MoCrN2 (P-3m1), uniaxially strained by +0.75% along [1-100]
functional: BLYP
average volume per atom: 9.6 A^3/atom

Al3Ga2P3As2 (Cm), ε_biax = -3% in the (100) plane
functional: LDA
average volume per atom: 20.0 A^3/atom